Simulation summary

compound  symmetry  method  remark  total magnetic moment per atom [μB/atom]
Cu₃Ge₂Nb₂O₁₂  Pn3̄  r2SCAN+U  -  0.0
RuB₂  R3̄m  DFT-r2SCAN  -  0.0
ScZr₃C₂  P3̄m1  DFT-r2SCAN  the magnetic order is undecided  0.1
NaSrSiTe  P4̄  r2SCAN+rVV10  -  0.0
AgCu₃I₄  Pmn2₁  DFT-r2SCAN  -  0.0
K₂SbH  I4mm  r2SCAN+rVV10  -  0.0
Cu12Al13SiO27F  Pm  r2SCAN+U+rVV10  -  0.0
CsBe2Al2SbTe4  P-421m  HSE06+D3  -  0.0